First-principles data

r²SCAN+D3(BJ) run on C₆H₁₄N₄O₆ (P2₁/c) (remark: doubtful) finished: hole eff. mass (directional harmonic avg.) = 5.531 m₀
GGA-PBEsol run on Fe6GaMg (P4/mmm) finished: C13 = 141.9 GPa, C33 = 170.8 GPa, C44 = 125.8 GPa, largest single-site spin moment (m_max) = 2.505 μB, νH = 0.337
RPA@PBEsol run on CoNi (R3̄m) (remark: doubtful: it includes the strain energy of another functional's geometry) finished: formation energy from the elements = -0.03 eV/atom
rigid-ion Morse (force field) run on Ba₃O₇Zr₂ (I4/mmm) finished: atomic volume = 16.1 Å³/atom
MACE-MPA-0 (machine-learned potential) run on ordered LaAgZn₀.₅Cd₀.₅ (P3̄m1) finished: minimum optical phonon frequency ω_min at the Γ point (imaginary modes negative) = 37.21 cm^-1
WC run on LaAu4Al3 (P4/mmm) finished: density of states within about 0.2 eV of the Fermi energy = 0.537 states/eV per atom
GGA-PBEsol run on Co₅IrPt₂ (Amm2) finished: electron spin polarization in an energy window around EF = -28.40 %, largest single-site spin moment (m_max) = 1.939 μB
GGA-PBEsol run on MnNi2Co3 (C2/m) finished: mass per unit volume = 9.206 g cm⁻³, mean nearest-neighbour distance = 2.440 Å, a = 7.838 Å, lattice constant b = 3.449 Å, cell length c = 4.931 Å, lattice parameter β (conventional cell) = 109.1 degrees
GGA-PBEsol run on CoPd (R3̄m), at 12 GPa finished: volumetric change = -4.828 %
r²SCAN run on Mn₃Se₆V (R3̄), +1.6% (0001) biaxial strain finished: lattice strain perpendicular to the (0001) planes = -1.315 %
PET-OMat-S (machine-learned potential) run on Cd4Hg4Se7Te (Pmm2) (remark: without LO-TO splitting) finished: highest Γ-point phonon frequency = 173 cm^-1
HSE run on Ca2FeNi3P4 (P-4m2) (remark: not the ground state; doubtful: the cell isn't fully relaxed) finished: net magnetization = 0.39 μB per atom